compound  symmetry  case  theory  result
Sn2GeSe6  P-31m  +2.4% biaxial strain in the (0001) plane, other dimensions held  r2SCAN0  calculated E_gap 2.0 eV
InAlPAs  No. 25  P = 1 GPa  PBE  lattice constant a 4.085 Å; lattice parameter b 4.114 Å; length of lattice vector c 5.812 Å; mass density 4.211 g/cm^3; ⟨d_NN⟩ 2.463 Å